{"formula": "ScAu2Al2", "sg": "I4/mmm", "xc": "r2SCAN meta-GGA", "abs(CQ) for Al [MHz]": 2.14, "position of the highest-frequency peak in the aluminum NQR spectrum [MHz]": 0.643}